| Compound | Space group | System | Theory | Calculated band gap [eV] | expt. |
|---|---|---|---|---|---|
| cubic AgIrScZr(110) surface | F-43m | d_slab = 7.0 Å | SG4 | 0.00 | - |
| triclinic Re2SSe3 | P-1 | - | optB88-vdW | 1.16 | - |
| tetragonal Au3InSb2(110) surface | I4/mmm | d_slab = 8.4 Å | DFT-HSE06 | 0.00 | - |
| Na3BrI2 | Immm | (001) surface, 13.3 Å film | HSEsol | 4.06 | - |
| trigonal AlAs6In5(10-10) surface | P31m | d_slab = 12.7 Å | DFT-HSE06 | 1.49 | - |
| orthorhombic Cu2S3Si | Cmc21 | - | N12 | 1.63 | Cu2S3Si (phase not stated): band gap = 2.56 eV |
| alpha-Na2O4U(100) surface | - | d_slab = 14.2 Å | PBEsol+U+D3(BJ) | 2.50 | - |
| monoclinic CrF4Na2(010) surface | P21/c | d_slab = 4.7 Å | vdW-DF-C09 | 1.55 | - |
| Ga2SnTe | I-42d | (110) surface, 13.1 Å film | DFT-r2SCAN | 0.62 | - |
| rhombohedral Cd4HgS4Se(11-20) surface | R3m | d_slab = 4.2 Å | r2SCAN+D3(BJ) | 2.16 | - |
| rhombohedral Al2NaO6Ta | R-3 | - | DFT-r2SCAN | 4.97 | - |
| rhombohedral S3Sr4(10-11) surface | R-3m | d_slab = 7.3 Å | r2SCAN+SOC | 0.00 | - |
| V4SbSe8 | F-43m | (001) surface, 10.2 Å film | HISS | 0.00 | - |
| Ti2Cu3Al | Cmmm | (010) surface, 19.0 Å film | DFT-PBEsol | 0.00 | - |
| tetragonal Al5P4Sb(100) surface | I-4 | d_slab = 13.3 Å | HISS+SOC | 1.33 | - |
| cubic Au2GdIn(110) surface | Fm-3m | d_slab = 7.3 Å | DFT-HSE06 | 0.00 | - |
| GaAl4PAs4 | Imm2 | (100) surface, 8.0 Å film | DFT-PBEsol | 1.14 | - |
| orthorhombic Mo6Ti(100) surface | Fmmm | d_slab = 6.3 Å | DFT-HSE06 | 0.00 | - |
| tetragonal Co5TaV2(100) surface | I4/mmm | d_slab = 9.0 Å | BEEF-vdW | 0.00 | - |
| corundum-type In2O3(11-20) surface | - | d_slab = 11.0 Å | DFT-HSE06 | 2.01 | bulk In2O3 (corundum type, R-3c): band gap = 3.0 eV (approximate) |
| tetragonal GaInNa2Se4 | I-4 | - | DFT-HSE06 | 2.59 | - |
| Sn2V | - | (0001) surface slab, t ≈ 7 Å, outermost Sn atoms replaced with Ge | HSE12s | 0.00 | - |
| hexagonal CaCd2 | P63/mmc | - | DFT-HSE06 | 0.00 | - |
| monoclinic Pb4SSeTe2(010) surface | C2/m | d_slab = 4.4 Å | DFT-r2SCAN | 1.69 | - |
| monoclinic NiZn13(100) surface | C2/m | d_slab = 10.4 Å | DFT-HSE06 | 0.00 | - |
| orthorhombic AgNO3(001) surface | P21212 | d_slab = 20.4 Å | DFT-HSE06 | 3.96 | - |
| trigonal Br6GePb2 | P-31m | - | DFT-HSE06 | 2.96 | - |
| cubic AlCoLiTa | F-43m | - | GW (G₀W₀@PBEsol) | 1.05 | - |
| cubic CaGePt | P213 | - | DFT (LDA) | 0.00 | - |
| AlP | P42/mnm | (001) surface, 3.9 Å film | TASK | 3.48 | bulk AlP (zincblende, F-43m): band gap = 2.45 eV (298 K, indirect) |
| orthorhombic Ca3ClPS2Zn | Immm | - | DFT-r2SCAN | 0.72 | - |
| W7Ag | Cmmm | - | HISS | 0.00 | - |